Simulation summary

Ba3ZrTi2O9 in Amm2, +1% biaxial strain in the (100) plane
functional: GGA-PBE
maximum distance from Ba to its first-shell neighbors: 3.238 Å
(100) out-of-plane strain: -0.660 %

Ba2SrTi3O9 in Pmm2, -1% uniaxial strain along [100]
functional: r²SCAN
maximum distance from Ba to its first-shell neighbors: 2.916 Å
mean strain normal to the load axis: 0.360 %

orthorhombic ordered Ba1.5Sr0.5Bi in Immm, No. 71, under biaxial strain of -0.75% in the (010) plane
functional: GGA-PBE
maximum distance from Ba to its first-shell neighbors: 4.649 Å
(010) out-of-plane strain: 0.488 %

monoclinic Ba2LaNbO6 in C2/m, No. 12, under biaxial strain of +2% in the (001) plane
functional: GGA-PBEsol
maximum distance from Ba to its first-shell neighbors: 2.851 Å
(001) out-of-plane strain: -1.977 %

orthorhombic BaPbZr2O6 in Pmm2, No. 25, under biaxial strain of -1% in the (001) plane
functional: GGA-PBEsol
maximum distance from Ba to its first-shell neighbors: 3.164 Å
(001) out-of-plane strain: 0.893 %

monoclinic Ba2Sc4HfZrO12 in Pm, No. 6, at 4 GPa
functional: GGA-PBEsol
maximum distance from Ba to its first-shell neighbors: 2.787 Å
volume change: -2.289 %

Ba2InSbSe5 in Cmc21, -3% biaxial strain in the (001) plane
functional: DFT-LDA
maximum distance from Ba to its first-shell neighbors: 3.850 Å
(001) out-of-plane strain: 3.680 %

BaCaHf2O6 in Pm, +2.25% uniaxial strain along [010]
functional: GGA-PBEsol
maximum distance from Ba to its first-shell neighbors: 3.068 Å
mean strain normal to the load axis: -0.617 %

orthorhombic barium titanate (BaTiO3) in Amm2, No. 38, under biaxial strain of +0.75% in the (010) plane
functional: GGA-PBEsol
maximum distance from Ba to its first-shell neighbors: 2.946 Å
(010) out-of-plane strain: -0.323 %

monoclinic Ba3HfTi2O9 in Cm, No. 8, under biaxial strain of -2.25% in the (001) plane
functional: GGA-PBEsol
maximum distance from Ba to its first-shell neighbors: 2.916 Å
(001) out-of-plane strain: 1.351 %

orthorhombic BaTeF6 in Fdd2, No. 43, +1% strain applied along the [010] axis
functional: r²SCAN
maximum distance from Ba to its first-shell neighbors: 3.106 Å
mean strain normal to the load axis: -0.223 %

orthorhombic Ba2SnTiO6 in Amm2, No. 38, +1.5% strain applied along the [010] axis
functional: GGA-PBEsol
maximum distance from Ba to its first-shell neighbors: 2.996 Å
mean strain normal to the load axis: -0.261 %

Ba3Cd2As4 in C2/m, +1% biaxial strain in the (100) plane
functional: GGA-PBE
maximum distance from Ba to its first-shell neighbors: 4.087 Å
(100) out-of-plane strain: -0.539 %

orthorhombic BaCd2S3 in Cmmm, No. 65, at 1 GPa
functional: GGA-PBEsol
maximum distance from Ba to its first-shell neighbors: 3.291 Å
volume change: -2.842 %